[PBE] GePb3C6 (#160): density of electronic states g(E) within roughly 0.2 eV on either side of the Fermi level = 0.194 states/eV per atom
[PBE] HfZr2NbSi4 (#25): density of electronic states g(E) within roughly 0.2 eV on either side of the Fermi level = 0.492 states/eV per atom